Calculated properties

## Zr2FeCo (P4/mmm)
r2SCAN meta-GGA results
plasma energy: 5.06 eV
rms electron group velocity at EF: 5.63 ×10⁵ m/s
figure of merit ρ0λ: 11.2 ×10⁻¹⁶ Ω m²
smallest intraband plasma frequency: 5.03 eV
maximum Drude plasma frequency: 5.13 eV
ρλ product along the best axis: 10.9 ×10⁻¹⁶ Ω m²

## LuAgO2 (P63/mmc)
r2SCAN meta-GGA results
calculated Eg: 2.53 eV

## Pt2Ag2Au5 (P-1)
r2SCAN meta-GGA results
bandwidth of hyperbolic dispersion: 0.00 eV
mean imaginary part of the interband dielectric function from 800 to 2500 nm: 29

## Na3Pr2HoSe6 (C2/m)
r2SCAN+rVV10 results
hole effective mass perpendicular to the ab plane: 0.84 mₑ
mh* (∥ b): 1.3 mₑ
effective mass of holes in the a direction: 1.3 mₑ

## Bi3Se2S2Cl (C2/m)
r2SCAN+rVV10 results
valence-band hole effective mass at an angle of 17° to the reciprocal axis c*: 0.14 mₑ
mh* (∥ b): 0.62 mₑ
mh* (17° from a): 1.7 mₑ

## In3Sb5O12 (I-43m)
r2SCAN meta-GGA results
calculated aV (lowest direct gap): -6.75 eV
K: 80.6 GPa

## CaLa6Zn2 (C2/m)
r2SCAN meta-GGA results
plasma energy: 2.55 eV
rms electron group velocity at EF: 3.02 ×10⁵ m/s
figure of merit ρ0λ: 24.7 ×10⁻¹⁶ Ω m²
smallest intraband plasma frequency: 2.21 eV
maximum Drude plasma frequency: 2.76 eV
ρλ product along the best axis: 21.8 ×10⁻¹⁶ Ω m²

## CsTlPb2Br6 (R3)
r2SCAN+rVV10 results
formation energy per atom: -1.22 eV/atom

## CaCuO2 (P4/mmm)
r2SCAN meta-GGA results
elastic tensor component C11: 330 GPa
elastic tensor component C12: 164 GPa
elastic tensor component C13: 33.5 GPa
elastic tensor component C33: 200 GPa
elastic tensor component C44: 40.1 GPa
elastic tensor component C66: 139 GPa

## SrPtRuO6 (P312)
r2SCAN meta-GGA results
real part of the dielectric constant at a wavelength of 633 nm: 1.7
ε2 at 633 nm: 1.1

## NaCu4S4 (P-3m1)
r2SCAN meta-GGA results
DOS at EF: 0.24 per eV per atom

## ScNiGa (C2/m)
r2SCAN meta-GGA results
CIELAB lightness: 78
a* value: 0.00
yellowness (b*): 4
chroma (C*ab): 4

## Hf2Pd (Fd-3m)
r2SCAN meta-GGA results
CIELAB lightness: 75
a* value: 0.00
yellowness (b*): 0.00
chroma (C*ab): 0.00

## BaAg2S2 (I4/mmm)
r2SCAN shifted to the HSE06 gap results
calculated E_onset − Eg: 0.15 eV
direct absorption onset at α = 10 μm⁻¹: 2.82 eV
direct optical absorption coefficient α at λ = 589 nm: 1.7 per μm
η_max of an ideal 0.5 μm thick solar cell (direct transitions only): 19.4 %

## FeRh2Ir2 (Immm)
r2SCAN meta-GGA results
remark: metallic, and in good metals electrons carry most of the heat
K/μ: 1.85
longitudinal wave velocity: 5.57 km/s
shear-wave speed cs: 3.12 km/s
Debye sound velocity vD: 3.47 km/s
Debye temperature (ΘD): 433 K
theoretical minimum κL: 1.2 W m⁻¹ K⁻¹

## GaGe2Bi (I-42d)
r2SCAN+rVV10 results
electric field gradient Vzz at Ga: -1.21 ×10²¹ V/m²
ηQ(Ga): 0.00
absolute value of eQV_zz/h at the gallium nucleus: 4.99 MHz
highest NQR transition frequency for Ga: 2.50 MHz
electric field gradient Vzz at Ge: -15.1 ×10²¹ V/m²
ηQ(Ge): 0.54